DFT results

With DFT (LDA), we obtain for CdIn4Sb4Se (space group R3m) a calculated band gap of 0.00 eV.

With PET-OMat-S (machine-learned potential), we obtain for FeSbO4 (space group C2) a bulk modulus of 16 GPa.

Calculations on KCaNb₂O₆ (space group Cmmm, no. 65) (+4.5% shear, axes [010] and [001]) with SCAN yield a density of states within about 0.2 eV of the Fermi level of 0.180 states/eV per atom.

With DFT-PBEsol, we obtain for tetragonal perovskite BaTiO₃ (under uniaxial strain of +2.4% in the [110] direction, other dimensions fixed) a mean distance to the nearest neighbour of 2.099 Å and a shortest distance from Ti to its first shell of neighbours of 1.843 Å.

With DFT (r2SCAN), we obtain for Cs₂H₂Te (space group C2/c, no. 15) a bulk modulus of 11 GPa.

Calculations on ZrTiFe₂Ir₂Ga₂ (space group I222, no. 23) with DFT-PBEsol yield a formation energy of -0.54 eV per atom.

Calculations on Mg₅Sc₃ (space group Cmmm, no. 65) with DFT (r2SCAN) yield a volume of 23.0 Å³ per atom.

With SevenNet-l3i5 (machine-learned potential), we obtain for Hf₂FeIr₃ (space group Cmmm, no. 65) (+1.5% strain applied along the [001] axis) a volume of 16.2 Å³ per atom.